DFT results

Boltzmann transport at a constant relaxation time (r2SCAN's bands fitted to HSE06's, with spin-orbit coupling) predicts that NaGeTe2 (P2/c) (temperature: 600, bands: hse06, doping: 21) has a Seebeck coefficient at 600 K and a hole concentration of 10²¹ cm⁻³ in the constant relaxation time approximation of 73 μV/K, an inertial (conductivity) effective mass at 10²¹ holes/cm³ and 600 K of 1.60 m0, a hole complexity factor at 600 K and p = 10²¹ cm⁻³ of 0.7, a peak thermoelectric power factor (PF) for holes at 600 K with a constant relaxation time of 10 fs of 14.2 μW/(cm K²), a (S²σ)_max for hole doping along the highest-PF axis (CRTA, τ = 10 fs, T = 600 K) of 26.8 μW/(cm K²) and a ratio of the maximum p-type power factor along the best axis to the worst-axis power factor at the same carrier concentration and 600 K of 7.7.

Boltzmann transport at a constant relaxation time (r2SCAN's bands fitted to HSE06's, with spin-orbit coupling) predicts that NiPt3P8 (R-3) (temperature: 600, bands: hse06, doping: 21) has a Seebeck coefficient at 600 K and a hole concentration of 10²¹ cm⁻³ in the constant relaxation time approximation of 74 μV/K, an inertial (conductivity) effective mass at 10²¹ holes/cm³ and 600 K of 0.31 m0, a hole complexity factor at 600 K and p = 10²¹ cm⁻³ of 8.2, a peak thermoelectric power factor (PF) for holes at 600 K with a constant relaxation time of 10 fs of 69.1 μW/(cm K²), a (S²σ)_max for hole doping along the highest-PF axis (CRTA, τ = 10 fs, T = 600 K) of 70.0 μW/(cm K²) and a ratio of the maximum p-type power factor along the best axis to the worst-axis power factor at the same carrier concentration and 600 K of 1.0.

Boltzmann transport at a constant relaxation time (r2SCAN's bands fitted to HSE06's, with spin-orbit coupling) predicts that TlCu2TaTe4 (Ama2) (temperature: 600, bands: hse06, doping: 21) has a Seebeck coefficient at 600 K and a hole concentration of 10²¹ cm⁻³ in the constant relaxation time approximation of 77 μV/K, an inertial (conductivity) effective mass at 10²¹ holes/cm³ and 600 K of 1.35 m0, a hole complexity factor at 600 K and p = 10²¹ cm⁻³ of 1.0, a peak thermoelectric power factor (PF) for holes at 600 K with a constant relaxation time of 10 fs of 16.2 μW/(cm K²), a (S²σ)_max for hole doping along the highest-PF axis (CRTA, τ = 10 fs, T = 600 K) of 27.5 μW/(cm K²) and a ratio of the maximum p-type power factor along the best axis to the worst-axis power factor at the same carrier concentration and 600 K of 2.7.

Boltzmann transport at a constant relaxation time (r2SCAN's bands fitted to HSE06's, with spin-orbit coupling) predicts that As2S3 (Pnma) (temperature: 600, bands: hse06, doping: 21) has a Seebeck coefficient at 600 K and a hole concentration of 10²¹ cm⁻³ in the constant relaxation time approximation of 167 μV/K, an inertial (conductivity) effective mass at 10²¹ holes/cm³ and 600 K of 2.27 m0, a hole complexity factor at 600 K and p = 10²¹ cm⁻³ of 2.0, a peak thermoelectric power factor (PF) for holes at 600 K with a constant relaxation time of 10 fs of 34.6 μW/(cm K²), a (S²σ)_max for hole doping along the highest-PF axis (CRTA, τ = 10 fs, T = 600 K) of 82.1 μW/(cm K²) and a ratio of the maximum p-type power factor along the best axis to the worst-axis power factor at the same carrier concentration and 600 K of 11.6.

Boltzmann transport at a constant relaxation time (r2SCAN's bands fitted to HSE06's, with spin-orbit coupling) predicts that TiO2 (R-3) (temperature: 600, bands: hse06, doping: 21) has a Seebeck coefficient at 600 K and a hole concentration of 10²¹ cm⁻³ in the constant relaxation time approximation of 227 μV/K, an inertial (conductivity) effective mass at 10²¹ holes/cm³ and 600 K of 4.31 m0, a hole complexity factor at 600 K and p = 10²¹ cm⁻³ of 1.7, a peak thermoelectric power factor (PF) for holes at 600 K with a constant relaxation time of 10 fs of 33.8 μW/(cm K²), a (S²σ)_max for hole doping along the highest-PF axis (CRTA, τ = 10 fs, T = 600 K) of 73.1 μW/(cm K²) and a ratio of the maximum p-type power factor along the best axis to the worst-axis power factor at the same carrier concentration and 600 K of 5.1.

Boltzmann transport at a constant relaxation time (r2SCAN's bands fitted to HSE06's, with spin-orbit coupling) predicts that pyrite-type MgO2 (temperature: 600, bands: hse06, doping: 21) has a Seebeck coefficient at 600 K and a hole concentration of 10²¹ cm⁻³ in the constant relaxation time approximation of 247 μV/K, an inertial (conductivity) effective mass at 10²¹ holes/cm³ and 600 K of 3.82 m0, a hole complexity factor at 600 K and p = 10²¹ cm⁻³ of 2.6, a peak thermoelectric power factor (PF) for holes at 600 K with a constant relaxation time of 10 fs of 45.0 μW/(cm K²), a (S²σ)_max for hole doping along the highest-PF axis (CRTA, τ = 10 fs, T = 600 K) of 45.0 μW/(cm K²) and a ratio of the maximum p-type power factor along the best axis to the worst-axis power factor at the same carrier concentration and 600 K of 1.0.

Boltzmann transport at a constant relaxation time (r2SCAN's bands fitted to HSE06's, with spin-orbit coupling) gives AgScOSe (P4/nmm) (temperature: 600, bands: hse06, doping: 21) a Seebeck coefficient at 600 K and a hole concentration of 10²¹ cm⁻³ in the constant relaxation time approximation of 149 μV/K, an inertial (conductivity) effective mass at 10²¹ holes/cm³ and 600 K of 0.76 m0, a hole complexity factor at 600 K and p = 10²¹ cm⁻³ of 8.0, a peak thermoelectric power factor (PF) for holes at 600 K with a constant relaxation time of 10 fs of 83.7 μW/(cm K²), a (S²σ)_max for hole doping along the highest-PF axis (CRTA, τ = 10 fs, T = 600 K) of 125.0 μW/(cm K²) and a ratio of the maximum p-type power factor along the best axis to the worst-axis power factor at the same carrier concentration and 600 K of 33.6.

Boltzmann transport at a constant relaxation time (r2SCAN's bands fitted to HSE06's, with spin-orbit coupling) gives CsRhTe2 (P63/mmc) (temperature: 600, bands: hse06, doping: 21) a Seebeck coefficient at 600 K and a hole concentration of 10²¹ cm⁻³ in the constant relaxation time approximation of 86 μV/K, an inertial (conductivity) effective mass at 10²¹ holes/cm³ and 600 K of 1.21 m0, a hole complexity factor at 600 K and p = 10²¹ cm⁻³ of 1.4, a peak thermoelectric power factor (PF) for holes at 600 K with a constant relaxation time of 10 fs of 24.2 μW/(cm K²), a (S²σ)_max for hole doping along the highest-PF axis (CRTA, τ = 10 fs, T = 600 K) of 28.5 μW/(cm K²) and a ratio of the maximum p-type power factor along the best axis to the worst-axis power factor at the same carrier concentration and 600 K of 1.8.